{"compound": "SrBiSbO6", "space_group": "P312, trigonal", "system": "at 10 GPa", "method": "HSEsol", "theoretical electronic band gap [eV]": 3.43}
{"compound": "Sc2Ge2Te5", "space_group": "P-3m1, trigonal", "system": "+1% biaxial strain in the (11-20) plane", "method": "rev-vdW-DF2", "volume [Å³ per atom]": 29.0}
{"compound": "SnPb2Se2Te", "space_group": "Immm, orthorhombic", "method": "MACE-MPA-0 (machine-learned potential)", "remark": "without LO-TO splitting", "highest optical phonon frequency at Γ [cm-1]": 121}
{"compound": "LaYNb2O8 (lanthanum yttrium niobium oxide)", "space_group": "C2, monoclinic", "method": "PBE", "volume [Å³ per atom]": 13.4}
{"compound": "TaTi3Si2Ge2", "space_group": "Pmmm", "method": "PBE", "volume [Å³ per atom]": 15.8}
{"compound": "ordered Sn0.375Si0.125Ge0.5", "space_group": "P3m1, trigonal", "system": "+1.5% biaxial strain in the (0001) plane, other dimensions held", "method": "PBE+D3+SOC", "electronic density of states near the Fermi level (within about 0.2 eV) [states/eV per atom]": 0.084}
{"compound": "arsenic trisulfide", "space_group": "C2/m, monoclinic", "method": "PBE+D3(BJ)", "heat of formation [eV atom⁻¹]": -0.20, "experiment": "As2S3 (α, orpiment, P21/c): formation enthalpy -85.8 kJ/mol (298.15 K)"}
{"compound": "CsCl-type CdLa", "space_group": "Pm-3m", "method": "PET-OMat-S (machine-learned potential)", "Hill shear modulus [GPa]": 9.96, "aggregate Young's modulus Y (VRH) [GPa]": 27.69, "C11 [GPa]": 42.96, "C12 [GPa]": 41.25, "C44 [GPa]": 29.25, "Poisson's ratio (Hill)": 0.390}
{"compound": "L10 PdPt", "space_group": "P4/mmm", "method": "PET-OMat-S (machine-learned potential)", "remark": "without LO-TO splitting", "highest optical phonon frequency at Γ [cm-1]": 200}
{"compound": "niobium phosphide", "space_group": "P-6m2, hexagonal", "method": "PBEsol", "volume [Å³ per atom]": 15.6}
{"compound": "Al4PAsSb2", "space_group": "Cm", "system": "+2% biaxial strain in the (100) plane, other dimensions held", "method": "MACE-MPA-0+D3(BJ) (machine-learned potential)", "strain energy Es [meV/atom]": 9.737, "avg. in-plane stress (+ = tension) [GPa]": 3.001}
{"compound": "trichromium silicide", "space_group": "Fm-3m, cubic", "system": "+2% biaxial strain in the (110) plane", "method": "PBE", "remark": "doubtful", "theoretical electronic band gap [eV]": 0.00, "experiment": "unstrained Cr3Si (A15, Pm-3n): band gap 0 eV (metallic, no gap)"}
{"compound": "W-Ru compound WRu", "space_group": "R-3m, rhombohedral", "method": "PBE", "volume [Å³ per atom]": 15.1}
{"compound": "Al8P2As3Sb3", "space_group": "P3m1", "system": "-1.2% uniaxial strain along [0001]", "method": "HSE06@PBE", "theoretical lowest direct band-gap energy E_dir [eV]": 0.787}
{"compound": "WTi3Si4 (tungsten titanium silicide)", "space_group": "Pmm2, orthorhombic", "method": "PET-MAD-S 1.6 (machine-learned potential)", "volume [Å³ per atom]": 14.6}
{"compound": "CuInV2O6", "space_group": "P4/mmm", "method": "PBEsol", "volume [Å³ per atom]": 10.5}